- Pt (111)/CaF₂ (110) (fluorite type) stack: r2SCAN+rVV10 with HSE06 band edges Ec − EF at the interface 5.73 eV
- Cmcm ScSi(001) on P-6m2 WN(0001): r2SCAN+rVV10 interfacial work of separation 4.42 J/m2, shortest interatomic distance across the interface 2.52 Å, contact potential difference -1.77 eV
- rhombohedral MgPdF₆ (112̄0) on top of tetragonal GeO₂ (100): r2SCAN+rVV10 with HSE06 band edges valence-band edge of MgPdF₆ above that of GeO₂ -1.98 eV, conduction-band edge of MgPdF₆ above that of GeO₂ -1.50 eV
- PbSn0.75Ti0.25O3/Sr0.5Pb0.5Hf0.25Ti0.75O3 on PbSn0.75Ti0.25O3(001): a dielectric-dependent hybrid + spin-orbit coupling valence-band edge of PbSn₀.₇₅Ti₀.₂₅O₃ above that of Sr₀.₅Pb₀.₅Hf₀.₂₅Ti₀.₇₅O₃ -0.250 eV, theoretical band gap Eg of PbSn₀.₇₅Ti₀.₂₅O₃ 3.455 eV, theoretical band gap Eg of Sr₀.₅Pb₀.₅Hf₀.₂₅Ti₀.₇₅O₃ 2.704 eV
- ZrC/c-BN (110) Schottky contact: r2SCAN with HSE06 band edges (remark: this method failed its lab check) Ec − EF at the interface 3.13 eV, EF − Ev at the interface 2.65 eV
- cubic CuCl (110) on top of tetragonal CuGaSe₂ (110): r2SCAN+rVV10 with HSE06 band edges (remark: this method missed its lab check) valence-band edge of CuCl above that of CuGaSe₂ -0.35 eV, conduction-band edge of CuCl above that of CuGaSe₂ 0.65 eV
- hexagonal GaN (112̄0) on top of scheelite-type SrZnF₄ (001): r2SCAN+rVV10 with HSE06 band edges valence-band edge of GaN above that of SrZnF₄ 3.49 eV, conduction-band edge of GaN above that of SrZnF₄ -0.97 eV
- cubic ZnS (110)/orthorhombic AlInN₂ (100) [wurtzite (11-20)]: r2SCAN+rVV10 interfacial work of separation 0.91 J/m2, shortest interatomic distance across the interface 1.96 Å, dipole potential step across the interface 1.16 eV
- cubic BaO (100)/orthorhombic Bi₂TeO₆ (010): r2SCAN+rVV10 interfacial work of separation 1.43 J/m2, shortest interatomic distance across the interface 2.17 Å, dipole potential step across the interface -3.43 eV
- hexagonal Cd (0001)/cubic CsBr (110): r2SCAN+rVV10 shortest interatomic distance across the interface 3.06 Å, dipole potential step across the interface 0.93 eV
- In (101)/WB (110) (α-MoB type) stack: r2SCAN+rVV10 interfacial work of separation 1.86 J/m2, adhesion work (no more than twice the surface energy of the metal) 1.03 J/m2, contact angle (CA) 0 degrees, equilibrium interface separation deq 2.05 Å
- hexagonal PdTe (101̄0)/orthorhombic Y₃Ge₅ (001): r2SCAN+rVV10 interfacial work of separation 1.49 J/m2, shortest interatomic distance across the interface 2.41 Å, contact potential difference 0.59 eV
- In (101)/BaO (001) (rock salt type) stack: r2SCAN+rVV10 with HSE06 band edges Ec − EF at the interface 0.94 eV
- Au (001)/Al₂O₃ (011̄2) (corundum structure) stack: r2SCAN+rVV10 with HSE06 band edges Ec − EF at the interface 4.54 eV; vs experiment: Au on Al2O3 (amorphous): Schottky barrier for electrons 4.1 eV (ALD film on (100) Si, not crystallized, internal photoemission)
- F-43m CdS(110) on F-43m CdSe(110), fit 2: r2SCAN+rVV10 with dielectric-dependent hybrid r2SCAN band edges (remark: this method missed its lab check) valence-band edge of CdS above that of CdSe -0.60 eV, conduction-band edge of CdS above that of CdSe 0.25 eV
- crystalline Ti on amorphous Al2O3 with 7 O/nm² between them: r2SCAN (remark: a learned potential made the glass) metal work function after separation from the dielectric 3.975 eV, unrelaxed work of separation 2.690 J/m2
- Zn on InAlP2(110): r2SCAN with HSE06 band edges (remark: this method failed a lab check: a barrier's change between two contacts on one III–V crystal; this method failed a lab check: a barrier's change between two nitrides or other such compounds on Si or Ge) Ec − EF at the interface 1.13 eV, EF − Ev at the interface 1.10 eV
- Ru (0001)/CeO₂ (110) (fluorite type) stack: r2SCAN+rVV10 with HSE06 band edges Ec − EF at the interface 0.83 eV
- hexagonal Ti₅Si₃ (101̄0)/α-Bi₂Ti₄O₁₁ (100) Schottky contact: r2SCAN+rVV10 with HSE06 band edges (remark: this method failed a lab check: a barrier's change between two metals on one substrate) Ec − EF at the interface 0.47 eV, EF − Ev at the interface 3.09 eV
- NiSi/Si (110) Schottky contact, with segregated In: r2SCAN interface energy 1.30 J/m2
- anti-ThCr2Si2-type La₂BiO₂ (101)/cubic GaP (100): r2SCAN+rVV10 (remark: this method failed a lab check: work of separation) interfacial work of separation 1.12 J/m2
- Ni (111)/GeO₂ (0001) (quartz structure) stack: r2SCAN+rVV10 equilibrium interface separation deq 2.78 Å
- Sn (100)/LiGaO₂ (010) (β-NaFeO2 type) stack: r2SCAN+rVV10 equilibrium interface separation deq 2.27 Å
- skutterudite IrSb₃ (110)/antifluorite Mg₂Si (110): r2SCAN+rVV10 shortest interatomic distance across the interface 2.36 Å
- Gd5Si3 on Si(001), with segregated Sc: r2SCAN with HSE06 band edges (remark: this method failed its lab check; 4f levels left out) Ec − EF at the interface 0.13 eV, EF − Ev at the interface 0.99 eV
- P63/mmc CaIn2P2(10-12) on I4/mmm Sr2TiO4(001): r2SCAN+rVV10 interfacial work of separation 1.09 J/m2, shortest interatomic distance across the interface 1.69 Å, dipole potential step across the interface 3.36 eV
- vertical PtTe₂/Mo₀.₇₅W₀.₂₅S₂ heterostructure of monolayers: r2SCAN+rVV10 with HSE06 band edges (remark: this method failed a lab check: barrier for holes) valence-band edge of Mo₀.₇₅W₀.₂₅S₂ above that of PtTe₂ -1.502 eV
- tetragonal YB₄ (100)/hexagonal CaAgAs (0001): r2SCAN+rVV10 (remark: this method failed a lab check: work of separation) interfacial work of separation 1.70 J/m2
- Zr2Ni on α-Ga2O3(0001): r2SCAN interface energy -4.66 J/m2
- GaAs/ZnS0.625Se0.25Te0.125 on GaAs(110): HSE06 + spin-orbit coupling (remark: this method failed a lab check: barrier for electrons) conduction-band edge of ZnS₀.₆₂₅Se₀.₂₅Te₀.₁₂₅ above that of GaAs 0.039 eV
- Ta2Ni on GaP(001): r2SCAN with HSE06 band edges (remark: this method failed its lab check) Ec − EF at the interface 1.17 eV, EF − Ev at the interface 1.06 eV
- crystalline HfZr/a-HfSiO₄ interface, interfacial oxygen 4.5 nm⁻²: r2SCAN with HSE06 band edges (remark: a learned potential made the glass; doubtful) EF − Ev at the interface 4.997 eV